r²SCAN+D3(BJ)-ATM gives the (110) surface of Cd2OSe [Cmc21] (10.8 Å film) (remark: doubtful: the cells may differ in a second way, such as a distortion that only some of them made, so their differences needn't come from the stated change) a calculated bandgap of 1.0 eV.

GGA-PBEsol gives Sb substituting for Sn in TlHSnF6 [P1, triclinic] (1/4 substitution) a cell parameter a of 4.959 Å, a lattice constant b of 5.396 Å, a lattice parameter c of 5.875 Å, an average distance from the dopant site to its 6 nearest neighbors of 2.082 Å and a change in average atomic volume of 0.719 %.

r²SCAN predicts that the (010) GdRu2B2 surface [Fddd, orthorhombic] (4.4 Å slab) has a net magnetic moment μ of 1.4 μB/atom.

r²SCAN+SOC predicts that Ti2Sn [P6_3/mmc, hexagonal] (remark: doubtful: the average over energy may be far from the value at the Fermi level itself, and can even change the other way) has a DOS within ~0.4 eV of EF of 0.775 states/eV per atom.

HSE predicts that Cs2YbBrCl3 [Immm, orthorhombic] (remark: doubtful) has a directional harmonic mean hole mass ⟨1/mh*⟩⁻¹ of 7.612 m₀.

HSE gives the (010) Sr2FeTaO6 surface [P2_1/c, monoclinic] (11.2 Å slab) (remark: not the ground state) a ⟨dNN⟩ of 2.023 Å, a film thickness (nucleus to nucleus) of 10.42 Å and a closest atom–atom distance of 1.779 Å.

GGA-PBEsol gives Br substituting for O in hafnon (HfSiO4) (1/24 substitution) a total magnetic moment per cell of 1 μ_B and a largest single-site spin moment (m_max) of 0.228 μ_B.

TM predicts that ordered Sr0.25Ca0.75ZrO3 [P-42m, tetragonal] has an average electron effective mass of 0.87 m₀.